{"compound": "ordered Mg₀.₅Zn₀.₅O", "space_group": "P3m1", "method": "WC", "remark": "doubtful: it includes the strain energy of another functional's geometry", "heat of formation [eV per atom]": -2.07}
{"compound": "WPb2", "space_group": "P6222", "method": "AM05", "remark": "doubtful: it includes the strain energy of another functional's geometry", "heat of formation [eV per atom]": 1.05}
{"compound": "Mo₄GaSe₈", "space_group": "F-43m", "method": "PBEsol", "heat of formation [eV per atom]": -0.62}
{"compound": "ordered Mg₀.₅Zn₀.₅Se", "space_group": "P3m1", "method": "LDA", "remark": "doubtful: it includes the strain energy of another functional's geometry", "heat of formation [eV per atom]": -0.93}
{"compound": "YLuGe2O7", "space_group": "C2", "method": "SevenNet-l3i5 (machine-learned potential)", "heat of formation [eV per atom]": -2.63}
{"compound": "ordered GeAs₀.₅P₀.₅", "system": "2D sheet", "method": "r2SCAN", "remark": "doubtful: it includes the strain energy of another functional's geometry", "heat of formation [eV per atom]": -0.01}
{"compound": "ordered Al₀.₇₅Ga₀.₂₅As₀.₅Sb₀.₅", "space_group": "Pm", "method": "PET-MAD-S 1.6 (machine-learned potential)", "heat of formation [eV per atom]": -0.38}
{"compound": "ordered Ga₀.₅Al₀.₅N", "space_group": "R3m", "method": "PBEsol", "heat of formation [eV per atom]": -1.06}
{"compound": "cubic rubidium hexaiodostannate(IV)", "method": "LDA", "heat of formation [eV per atom]": -1.48}
{"compound": "NbGa₃", "space_group": "I4/mmm", "method": "PET-OMAD-S (machine-learned potential)", "heat of formation [eV per atom]": -0.36}
{"compound": "lead monosulfide (PbS)", "space_group": "P6₃mc", "observed": "PbS (galena, Fm-3m): formation enthalpy = -98.3 kJ/mol (298.15 K)", "method": "PBEsol", "heat of formation [eV per atom]": -0.49}
{"compound": "CuPt-ordered In₀.₅Al₀.₅P", "space_group": "R3m", "method": "PET-OMAD-S (machine-learned potential)", "heat of formation [eV per atom]": -0.36}
{"compound": "Sn₂PbSi₃Ge₆", "space_group": "Cm", "method": "PBEsol", "heat of formation [eV per atom]": 0.11}
{"compound": "CsZnBAsPO₈", "space_group": "P1", "method": "r2SCAN", "remark": "doubtful: it includes the strain energy of another functional's geometry", "heat of formation [eV per atom]": -2.06}
{"compound": "Fe₂PtNi₉", "space_group": "P4/mmm", "method": "PBE", "heat of formation [eV per atom]": -0.09}
{"compound": "Rb₂AgInCl₆ double perovskite", "method": "revPBE+D3(BJ)", "heat of formation [eV per atom]": -1.53}